formula & space group & system & functional & remark & result \\
\hline
HZO & Pc & (H_i + Y_Zr) complex, net spin 1 μB at charge -1 and 0 μB at charge -2, in a metastable form at charge -2 & HISS & one charge is never the lowest (negative U); such values missed their lab check & relaxation energy (charge -1, from the geometry of charge -2) 2.37 eV \\
wurtzite aluminum nitride & - & S_N defect, net spin 0 μB at charge +1 and 1 μB at charge 0 & HSE06 hybrid DFT & such values missed their lab check & relaxation energy (charge +1, from the geometry of charge 0) 1.40 eV; Huang Rhys factor (charge +1, from the geometry of charge 0) 24; effective phonon energy (charge +1, along the +1/0 configuration coordinate) 53 meV; effective phonon energy (charge 0, along the +1/0 configuration coordinate) 54 meV; emission width at 0 K (hole capture at charge 0) 0.70 eV \\
α-quartz silica & - & (Mg_Si + F_O) complex, net spin 1 μB at charge 0 and 0 μB at charge -1 & r2SCAN meta-GGA & such values missed their lab check & relaxation energy (charge 0, from the geometry of charge -1) 0.66 eV; Huang Rhys factor (charge 0, from the geometry of charge -1) 19; effective phonon energy (charge 0, along the 0/-1 configuration coordinate) 20 meV; relaxation energy (charge -1, from the geometry of charge 0) 1.04 eV; Huang Rhys factor (charge -1, from the geometry of charge 0) 30; effective phonon energy (charge -1, along the 0/-1 configuration coordinate) 26 meV \\
monoclinic ZrO2 & P21/c & Au on Zr's site, net spin 1 μB at charge -2 and 0 μB at charge -3, in a metastable form at charge -3 & HSE06 hybrid DFT & such values missed their lab check & relaxation energy (charge -2, from the geometry of charge -3) 1.47 eV; Huang Rhys factor (charge -2, from the geometry of charge -3) 55; effective phonon energy (charge -2, along the -2/-3 configuration coordinate) 23 meV; relaxation energy (charge -3, from the geometry of charge -2) 1.32 eV; Huang Rhys factor (charge -3, from the geometry of charge -2) 52; effective phonon energy (charge -3, along the -2/-3 configuration coordinate) 21 meV \\
hexagonal lanthanum oxide & - & Cr_La defect, net spin 0 μB at charge +3 and 1 μB at charge +2 & DD-r2SCAN & such values missed their lab check & relaxation energy (charge +3, from the geometry of charge +2) 1.18 eV; Huang Rhys factor (charge +3, from the geometry of charge +2) 36; effective phonon energy (charge +3, along the +3/+2 configuration coordinate) 28 meV; relaxation energy (charge +2, from the geometry of charge +3) 1.21 eV; Huang Rhys factor (charge +2, from the geometry of charge +3) 36; effective phonon energy (charge +2, along the +3/+2 configuration coordinate) 29 meV \\
rutile TiO2 & P42/mnm & Tc on Ti's site, net spin 2 μB at charge +1 and 3 μB at charge 0 & DD-r2SCAN & depends on the cell's size; such values missed their lab check & relaxation energy (charge +1, from the geometry of charge 0) 0.83 eV; Huang Rhys factor (charge +1, from the geometry of charge 0) 28; effective phonon energy (charge +1, along the +1/0 configuration coordinate) 23 meV; relaxation energy (charge 0, from the geometry of charge +1) 0.95 eV; Huang Rhys factor (charge 0, from the geometry of charge +1) 32; effective phonon energy (charge 0, along the +1/0 configuration coordinate) 24 meV \\
beta-silicon nitride & P6_3/m & (C_Si + B_Si) complex, net spin 0 μB at charge -1 and 1 μB at charge -2 & DD-r2SCAN & the pair isn't bound at some charges; from an extrapolated curve; such values missed their lab check & relaxation energy (charge -2, from the geometry of charge -1) 2.76 eV; Huang Rhys factor (charge -2, from the geometry of charge -1) 59 \\
diamond cubic silicon & - & (Pt_Si + Al_Si) complex, net spin 0 μB at charge +1 and 1 μB at charge 0 & DD-r2SCAN & such values missed their lab check & relaxation energy (charge +1, from the geometry of charge 0) 0.12 eV; Huang Rhys factor (charge +1, from the geometry of charge 0) 8.8; effective phonon energy (charge +1, along the +1/0 configuration coordinate) 14 meV; relaxation energy (charge 0, from the geometry of charge +1) 0.13 eV; Huang Rhys factor (charge 0, from the geometry of charge +1) 9.4; effective phonon energy (charge 0, along the +1/0 configuration coordinate) 14 meV \\
IGZO & P2/m & (O_i + Sn_In) complex, with its cations ordered, on the In site with 6 O neighbours at a mean 2.19 Å, net spin 1 μB at charge 0 and 0 μB at charge -1 & HISS & one charge is never the lowest (negative U); it has rearranged away from the named sites; the pair isn't bound at some charges; such values missed their lab check & relaxation energy (charge 0, from the geometry of charge -1) 1.10 eV; relaxation energy (charge -1, from the geometry of charge 0) 2.20 eV \\
MgO & Fm-3m & vacancy of Mg, net spin 4 μB at charge +2 and 3 μB at charge +1 & HISS & the spin is unsure; such values missed their lab check & relaxation energy (charge +2, from the geometry of charge +1) 1.29 eV; Huang Rhys factor (charge +2, from the geometry of charge +1) 20; effective phonon energy (charge +2, along the +2/+1 configuration coordinate) 56 meV; relaxation energy (charge +1, from the geometry of charge +2) 1.34 eV; Huang Rhys factor (charge +1, from the geometry of charge +2) 20; effective phonon energy (charge +1, along the +2/+1 configuration coordinate) 62 meV \\
hafnon (hafnium silicate) & - & Ti_Hf defect, net spin 1 μB at charge -1 and 2 μB at charge -2 & HISS & such values missed their lab check & relaxation energy (charge -1, from the geometry of charge -2) 1.24 eV; Huang Rhys factor (charge -1, from the geometry of charge -2) 25; effective phonon energy (charge -1, along the -1/-2 configuration coordinate) 44 meV; relaxation energy (charge -2, from the geometry of charge -1) 1.28 eV; Huang Rhys factor (charge -2, from the geometry of charge -1) 27; effective phonon energy (charge -2, along the -1/-2 configuration coordinate) 40 meV \\
α-alumina & R-3c & (v_O + Ge_Al) complex, net spin 0 μB at charge +1 and 1 μB at charge 0 & r2SCAN meta-GGA & such values missed their lab check & relaxation energy (charge +1, from the geometry of charge 0) 1.28 eV; Huang Rhys factor (charge +1, from the geometry of charge 0) 19; effective phonon energy (charge +1, along the +1/0 configuration coordinate) 59 meV; relaxation energy (charge 0, from the geometry of charge +1) 1.34 eV; Huang Rhys factor (charge 0, from the geometry of charge +1) 20; effective phonon energy (charge 0, along the +1/0 configuration coordinate) 59 meV \\
cubic Sc2O3 & Ia-3 & vacancy of Sc, on the Sc site with 6 O neighbours at a mean 2.12 Å, net spin 0 μB at charge +1 and 1 μB at charge 0 & DD-r2SCAN & the spin is unsure; may be a broken-symmetry spin state; such values missed their lab check & relaxation energy (charge +1, from the geometry of charge 0) 1.15 eV; Huang Rhys factor (charge +1, from the geometry of charge 0) 23; effective phonon energy (charge +1, along the +1/0 configuration coordinate) 44 meV; relaxation energy (charge 0, from the geometry of charge +1) 1.37 eV; Huang Rhys factor (charge 0, from the geometry of charge +1) 26; effective phonon energy (charge 0, along the +1/0 configuration coordinate) 49 meV \\
carbon & Fd-3m & (v_C + Mg_C) complex, net spin 0 μB at charge 0 and 1 μB at charge -1, in a metastable form at charge -1 & HISS & may be a broken-symmetry spin state; such values missed their lab check & relaxation energy (charge 0, from the geometry of charge -1) 0.21 eV; Huang Rhys factor (charge 0, from the geometry of charge -1) 2.7; effective phonon energy (charge 0, along the 0/-1 configuration coordinate) 76 meV; relaxation energy (charge -1, from the geometry of charge 0) 0.21 eV; Huang Rhys factor (charge -1, from the geometry of charge 0) 2.7; effective phonon energy (charge -1, along the 0/-1 configuration coordinate) 80 meV \\
monoclinic hafnium oxide & - & (H_i + Y_Hf) complex, net spin 1 μB at charge +1 and 0 μB at charge 0 & HSE06 hybrid DFT & from an extrapolated curve; such values missed their lab check & relaxation energy (charge +1, from the geometry of charge 0) 1.02 eV; Huang Rhys factor (charge +1, from the geometry of charge 0) 33 \\
cubic Y2O3 & Ia-3 & Sn on Y's site, on the Y site with 6 O neighbours at a mean 2.28 Å, net spin 1 μB at charge -2 and 0 μB at charge -3 & DD-r2SCAN & one charge is never the lowest (negative U); such values missed their lab check & relaxation energy (charge -2, from the geometry of charge -3) 0.92 eV; Huang Rhys factor (charge -2, from the geometry of charge -3) 22; effective phonon energy (charge -2, along the -2/-3 configuration coordinate) 34 meV; relaxation energy (charge -3, from the geometry of charge -2) 0.91 eV; Huang Rhys factor (charge -3, from the geometry of charge -2) 22; effective phonon energy (charge -3, along the -2/-3 configuration coordinate) 33 meV \\
tetragonal SrTiO3 & I4/mcm & Au on Ti's site, net spin 0 μB at charge +1 and 1 μB at charge 0 & HSE06 hybrid DFT & one charge is never the lowest (negative U); depends on the cell's size; may include a distortion of the host itself; such values missed their lab check & relaxation energy (charge +1, from the geometry of charge 0) 1.35 eV; Huang Rhys factor (charge +1, from the geometry of charge 0) 32; effective phonon energy (charge +1, along the +1/0 configuration coordinate) 37 meV; relaxation energy (charge 0, from the geometry of charge +1) 1.37 eV; Huang Rhys factor (charge 0, from the geometry of charge +1) 33; effective phonon energy (charge 0, along the +1/0 configuration coordinate) 36 meV \\
zinc-blende SiGe & F-43m & (H_i + v_Ge) complex, an ordered alloy, net spin 1 μB at charge 0 and 0 μB at charge -1 & HISS & the same atoms are lower as another defect; the spin is unsure; such values missed their lab check & relaxation energy (charge 0, from the geometry of charge -1) 0.43 eV; Huang Rhys factor (charge 0, from the geometry of charge -1) 28; effective phonon energy (charge 0, along the 0/-1 configuration coordinate) 15 meV; relaxation energy (charge -1, from the geometry of charge 0) 0.34 eV; Huang Rhys factor (charge -1, from the geometry of charge 0) 25; effective phonon energy (charge -1, along the 0/-1 configuration coordinate) 14 meV \\
ZnTe & F-43m & Sb on Zn's site, net spin 1 μB at charge +2 and 0 μB at charge +1 & HISS & such values missed their lab check & relaxation energy (charge +2, from the geometry of charge +1) 0.19 eV; Huang Rhys factor (charge +2, from the geometry of charge +1) 12; effective phonon energy (charge +2, along the +2/+1 configuration coordinate) 15 meV; relaxation energy (charge +1, from the geometry of charge +2) 0.22 eV; Huang Rhys factor (charge +1, from the geometry of charge +2) 13; effective phonon energy (charge +1, along the +2/+1 configuration coordinate) 16 meV \\
disilicon dinitride oxide & Cmc2_1 & Sb_Si defect, net spin 1 μB at charge -2 and 0 μB at charge -3, in a metastable form at charge -2 & r2SCAN meta-GGA & one charge is never the lowest (negative U); the same atoms are lower as another defect; such values missed their lab check & relaxation energy (charge -2, from the geometry of charge -3) 1.19 eV; Huang Rhys factor (charge -2, from the geometry of charge -3) 31; effective phonon energy (charge -2, along the -2/-3 configuration coordinate) 33 meV; relaxation energy (charge -3, from the geometry of charge -2) 1.24 eV; Huang Rhys factor (charge -3, from the geometry of charge -2) 35; effective phonon energy (charge -3, along the -2/-3 configuration coordinate) 30 meV \\
Ge4Se3S & P-1 & Pd on Ge's site, an ordered alloy, on the 2i site with 1 S + 2 Se neighbours at a mean 2.53 Å & DD-RSH-CAM & may be too deep; unreliable, as a larger cell changes the relaxation energy greatly & relaxation energy (hole capture at charge -2) 0.29 eV \\
4H-silicon carbide & P6_3mc & (v_Si + P_Si) complex, on the hexagonal site of Si and the quasi-cubic site of Si, net spin 3 μB at charge 0 and 2 μB at charge -1, in a metastable form at charge 0 & r2SCAN meta-GGA & such values missed their lab check & relaxation energy (charge 0, from the geometry of charge -1) 0.27 eV; Huang Rhys factor (charge 0, from the geometry of charge -1) 3.7; effective phonon energy (charge 0, along the 0/-1 configuration coordinate) 59 meV; relaxation energy (charge -1, from the geometry of charge 0) 0.27 eV; Huang Rhys factor (charge -1, from the geometry of charge 0) 3.6; effective phonon energy (charge -1, along the 0/-1 configuration coordinate) 62 meV \\
zinc-blende CdTe & F-43m & Ag on Cd's site, net spin 1 μB at charge 0 and 0 μB at charge -1 & HSE06 hybrid DFT & such values missed their lab check & relaxation energy (charge 0, from the geometry of charge -1) 0.07 eV; Huang Rhys factor (charge 0, from the geometry of charge -1) 5.7; effective phonon energy (charge 0, along the 0/-1 configuration coordinate) 7 meV; relaxation energy (charge -1, from the geometry of charge 0) 0.08 eV; Huang Rhys factor (charge -1, from the geometry of charge 0) 6.5; effective phonon energy (charge -1, along the 0/-1 configuration coordinate) 9 meV \\
β-gallium oxide & C2/m & Se_O defect, on the O site with 4 Ga neighbours at a mean 2.01 Å, net spin 0 μB at charge +4 and 1 μB at charge +3, in a metastable form at charge +3 & HSE06 hybrid DFT & it has rearranged away from the named sites; one charge is never the lowest (negative U); an unsure charge correction; from an extrapolated curve; such values missed their lab check & relaxation energy (charge +3, from the geometry of charge +4) 2.10 eV; Huang Rhys factor (charge +3, from the geometry of charge +4) 52 \\
zinc-blende indium phosphide & F-43m & Pd_In defect, net spin 2 μB at charge -1 and 1 μB at charge -2 & HISS & the spin is unsure; such values missed their lab check & relaxation energy (charge -1, from the geometry of charge -2) 0.18 eV; Huang Rhys factor (charge -1, from the geometry of charge -2) 12; effective phonon energy (charge -1, along the -1/-2 configuration coordinate) 13 meV; relaxation energy (charge -2, from the geometry of charge -1) 0.17 eV; Huang Rhys factor (charge -2, from the geometry of charge -1) 12; effective phonon energy (charge -2, along the -1/-2 configuration coordinate) 13 meV \\
zinc-blende gallium phosphide & F-43m & Ta_Ga defect, net spin 0 μB at charge +2 and 1 μB at charge +1 & DD-r2SCAN & such values missed their lab check & relaxation energy (charge +2, from the geometry of charge +1) 0.13 eV; Huang Rhys factor (charge +2, from the geometry of charge +1) 4.8; effective phonon energy (charge +2, along the +2/+1 configuration coordinate) 25 meV; relaxation energy (charge +1, from the geometry of charge +2) 0.13 eV; Huang Rhys factor (charge +1, from the geometry of charge +2) 4.7; effective phonon energy (charge +1, along the +2/+1 configuration coordinate) 26 meV \\
cubic gallium arsenide & - & K_Ga defect & HSE06 hybrid DFT & a charge may not be stable; unreliable, as a larger cell changes the relaxation energy greatly & relaxation energy (hole capture at charge -2) 0.36 eV \\
diamond-cubic germanium & - & (O_i + v_Ge) complex, net spin 0 μB at charge 0 and 1 μB at charge -1 & HISS & such values missed their lab check & relaxation energy (charge 0, from the geometry of charge -1) 0.12 eV; Huang Rhys factor (charge 0, from the geometry of charge -1) 10; effective phonon energy (charge 0, along the 0/-1 configuration coordinate) 12 meV; relaxation energy (charge -1, from the geometry of charge 0) 0.12 eV; Huang Rhys factor (charge -1, from the geometry of charge 0) 11; effective phonon energy (charge -1, along the 0/-1 configuration coordinate) 12 meV \\
bixbyite In2O3 & Ia-3 & Tc on In's site, on the In site with 6 O neighbours at a mean 2.18 Å, net spin 2 μB at charge +2 and 3 μB at charge +1, in a metastable form at charge +2 & HISS & such values missed their lab check & relaxation energy (charge +2, from the geometry of charge +1) 0.99 eV; Huang Rhys factor (charge +2, from the geometry of charge +1) 19; effective phonon energy (charge +2, along the +2/+1 configuration coordinate) 48 meV; relaxation energy (charge +1, from the geometry of charge +2) 1.06 eV; Huang Rhys factor (charge +1, from the geometry of charge +2) 21; effective phonon energy (charge +1, along the +2/+1 configuration coordinate) 47 meV \\
luzonite-type Ga3AlAs4 & - & Sn_As defect, an ordered alloy & DD-RSH-CAM & unreliable, as a larger cell changes the relaxation energy greatly; this method missed its lab check on levels & relaxation energy (electron capture at charge 0) 0.28 eV; mean phonon energy (electron capture at charge 0) 32 meV \\
rutile tin dioxide & - & Bi_Sn defect, net spin 1 μB at charge 0 and 0 μB at charge -1 & DD-r2SCAN & such values missed their lab check & relaxation energy (charge 0, from the geometry of charge -1) 0.85 eV; Huang Rhys factor (charge 0, from the geometry of charge -1) 14; effective phonon energy (charge 0, along the 0/-1 configuration coordinate) 53 meV; relaxation energy (charge -1, from the geometry of charge 0) 0.83 eV; Huang Rhys factor (charge -1, from the geometry of charge 0) 14; effective phonon energy (charge -1, along the 0/-1 configuration coordinate) 52 meV \\